Formula & Symmetry & Case & Theory & Density of states N(E) averaged over approximately EF ± 0.4 eV [states/eV per atom] \\
\hline
V3GaN & Cmcm & - & SCAN & 0.713 \\
CuInLa & P31m, #157 & Mg_In defect, substituted fraction x = 1/9 & HSE & 0.549 \\
BiScZr & I4/mmm, #139 & - & BEEF-vdW & 0.987 \\
CuGa2Ni3Zr2 & P3m1, #156 & Pb_Ga defect (next to 3 Cu and 3 Ni), substituted fraction x = 1/8 & r²SCAN & 0.521 \\